DFT results

## TiTaAlC [P3̄m1], neutral vacant Ta site, 32-atom host supercell, chemical potentials taken from the elemental phases
DFT-PBEsol results
formation enthalpy: 4.1 eV

## RbAuSe [Cmcm], neutral vacant Au site, (001) biaxial strain ε = +1.5%, 24-atom cell, relative to the pure elements
DFT (LDA) results
remark: doubtful: it includes the strain energy of another functional's geometry
formation enthalpy: 0.7 eV

## LiGaSiO₄ [C2/m], neutral vacant O site (4-fold site), 28-atom host supercell, chemical potentials taken from the elemental phases
DFT-r2SCAN results
formation enthalpy: 5.7 eV

## HfSnGe₂O₈ [I4̄], neutral H in an interstitial position, 24-atom host supercell, chemical potentials taken from the elemental phases
MACE-MPA-0 (machine-learned potential) results
formation enthalpy: 0.2 eV